Computed values

Cd8SeTe7 in P3m1, P_Te defect (site 1 of 7), 1 out of 21; LDA (remark: doubtful: it includes the strain energy of another functional's geometry); substitution energy: 1.49 eV
CsCrTe2 in C2/m; r²SCAN; mean atomic volume: 33.0 Å³ per atom
NiAs-type AuSn, Sc_Au defect, 1 out of 16; r²SCAN; lattice constant a: 4.364 Å; c-axis length: 5.625 Å; mean dopant-site bond length (CN = 8): 2.933 Å; volume change per atom: 0.834 %
Au2GaSn2 in Cmc21, (010) surface, 13.0 Å film; r2SCAN+SOC; computed band gap: 0.00 eV
Mg3La4Zn in P4/mmm; PBEsol; electronic density of states near the Fermi level (within about 0.4 eV): 0.998 states/eV per atom
Sr2Ir2GaSi in P4mm; HSE06; electronic density of states near the Fermi level (within about 0.4 eV): 0.410 states/eV per atom
CsK3Sc4Te8 in Imm2; PET-OMat-S (machine-learned potential); E_f: -1.25 eV per atom
BeGeN2 in Pna21, (010) surface, 8.9 Å thin film; r²SCAN; γ_surf: 2.13 J/m²
GeTe, neutral V_Ge defect in a sheet, supercell size: 36 atoms; LDA (remark: doubtful); electron work function: 5.09 eV
In2BiSbTe4 in P2/m, neutral V_Sb defect, supercell size: 32 atoms; r²SCAN; computed E_gap (HOMO-LUMO): 0.000 eV
PtSeTe in P3m1, neutral Te_Pt defect (site 5 of 5), 45-atom supercell, elemental reference states; r2SCAN+D3(BJ); defect formation enthalpy ΔH_f: 1.77 eV
Sr2Ni2As2N in C2/m, Ge substituting for As, 1 in 8; r²SCAN; substitution energy: 0.69 eV
In8P3Sb5 in P4mm; HSE06; electronic density of states near the Fermi level (within about 0.4 eV): 0.332 states/eV per atom
betaII-Li2MnSiO4, Fe_Mn defect, 1 out of 4; r²SCAN; lattice constant a: 6.286 Å; b: 5.326 Å; c-axis length: 4.956 Å; mean dopant-site bond length (CN = 4): 2.015 Å; volume change per atom: -0.550 %
Mg3MoN4 in C2/m, neutral V_N defect (site 2 of 3), 48-atom supercell, elemental reference states; r2SCAN+D3(BJ)-ATM (remark: doubtful: it includes the strain energy of another functional's geometry); defect formation enthalpy ΔH_f: 3.42 eV
Pb3Sn2Se5 in R-3m; HSE06; computed band gap: 0.33 eV